First-principles data

We ran r2SCAN with HSE06 band edges on a fluorine interstitial defect in anatase titania and found that its charge-state transition level (3+/2+) referenced to the VBM is 0.33 eV.
When Bi2GdO4I in P4/mmm, #123 is calculated with r2SCAN + SOC, the magnetocrystalline anisotropy constant is 0.071 MJ/m³ and the E_MCA is 0.066 meV per magnetic atom.
When Sn3In2S7 in P21/m, #11 is calculated with HSE06 + SOC, the thermopower S at 600 K (undoped, direction of second-highest electrical conductivity) is 90 μV/K and the thermopower S at 900 K (undoped, direction of second-highest electrical conductivity) is 27 μV/K.
We ran r2SCAN with hybrid band edges on the 4H-SiC–a-Al0.8B0.2O1.5 interface (remark: a learned potential made the glass; this method failed a lab check: barrier for electrons) and found that its conduction band offset Ec(Al0.8B0.2O1.5) − Ec(4H-SiC) is 1.241 eV.
When GaHgCs2I3 in Immm, #71 is calculated with r2SCAN+rVV10, the magnitude of the Hg quadrupole coupling constant is 719 MHz and the highest Hg NQR frequency is 359 MHz.
When Al3FeNb2 in P63/mmc, #194 is calculated with r2SCAN + SOC, the magnetocrystalline anisotropy constant is -0.31 MJ/m³ and the E_MCA is -0.18 meV per magnetic atom.
We ran r2SCAN+U on Eu(SCN)2 (europium(II) thiocyanate) in C2/c, #15 and found that its spin-wave bandwidth is 0.51 meV.
When IrMnYGe2 in I-4m2, #119 is calculated with DFT-r2SCAN, the Vzz(Ir) is 4.48 ×10²¹ V/m², the electric field gradient asymmetry η at the iridium nucleus is 0.12, the magnitude of the Ir quadrupole coupling constant is 88.4 MHz and the highest Ir NQR frequency is 44.3 MHz.
We ran DFT-r2SCAN on the Mössbauer signal from 197Au nuclei in InAuCuRh in Pmmm, #47 and found that its Au quadrupole splitting is 2.45 mm/s, its Vzz(Au) is 22.5 ×10²¹ V/m² and its electric field gradient asymmetry η at the gold nucleus is 0.41.
When P63/mmc Zr(10-10) on Pm-3m CsPbF3(100) is calculated with r2SCAN+rVV10 with HSE06 band edges (remark: this method failed a lab check: a barrier's change between two metals on one substrate), the electron injection barrier is 1.61 eV.
We ran r2SCAN+rVV10 with HSE06 band edges on BiOBr monolayer/Bi(0001) (remark: this method failed a lab check: a barrier's change between two contacts, against spectra) and found that its electron injection barrier is -0.412 eV.
We ran DFT-r2SCAN on AgBiW2O8 (silver bismuth tungstate) in I-4, #82 and found that its single-axis rms displacement u_rms (Ag, 298 K) is 0.111 Å, its single-axis rms displacement u_rms (Bi, 298 K) is 0.096 Å, its single-axis rms displacement u_rms (W, 298 K) is 0.088 Å and its single-axis rms displacement u_rms (O, 298 K) is 0.113 Å.
We ran r2SCAN + SOC on electron transport in Mo3WSe8 in P-6m2, #187 (remark: The undoped crystal's own electrons and holes change the coefficient by 10 μV/K or more up to 10¹⁸ per cm³ at 900 K, and the second set's often at heavier doping and lower temperature too. Those values hang on the gap, and on giving electrons and holes the same relaxation time. r2SCAN usually makes a gap too narrow) and found that its peak τ-scaled power factor σS²/τ at 300 K under the constraint abs(S) ≥ 100 μV K⁻¹ is 16 ×10¹⁰ W/(m K² s).
We ran DFT-r2SCAN on CsH2AsO4 (CDA) in Fdd2, #43 and found that its root mean square displacement (RMSD) of Cs along the crystallographic a axis at 298 K is 0.177 Å, its RMS atomic displacement (Cs, b axis, 298 K) is 0.173 Å, its rms vibrational amplitude of cesium in the c direction at 298 K is 0.142 Å, its root mean square displacement (RMSD) of H along the crystallographic a axis at 298 K is 0.187 Å, its RMS atomic displacement (H, b axis, 298 K) is 0.185 Å and its rms vibrational amplitude of hydrogen in the c direction at 298 K is 0.188 Å.
We ran r2SCAN with HSE06 band edges on oxygen-site nitrogen in wollastonite (monocalcium silicate) in P-1, #2 (most favourable growth environment for this defect, position 2i, (x, y, z) = (0.27, 0.32, 0.28)) and found that its formation energy (charge +2, Fermi level at VBM) is 0.34 eV.
We ran DFT-r2SCAN on the 197Au Mössbauer spectrum of CaAuCdIn in Cmc21 and found that its Au quadrupole splitting is 1.74 mm/s, its Vzz(Au) is 16.4 ×10²¹ V/m² and its electric field gradient asymmetry η at the gold nucleus is 0.09.